Crystal	Theory	Adatom–S bond length (shortest) at the most stable site [Å]	Adsorption height at the most stable site, measured from the clean surface's topmost atom [Å]	Bader charge at the lowest-energy site [e]	Absolute value of the Hirshfeld-projected spin moment on the adatom, most stable site [Bohr magnetons]
single Ag atom adsorbed on monolayer WS<sub>2</sub>	r2SCAN+rVV10	2.77	2.10	0.20	0.53